Calculations on the (010) surface of SnS (Pnma) (6.0 Å film) with DFT (LDA) yield a conduction band minimum below the vacuum level of 4.5 eV. As measured, SnS (Pnma) has an electron affinity of 3.65 eV (single crystal, 300 K, XPS and IPES).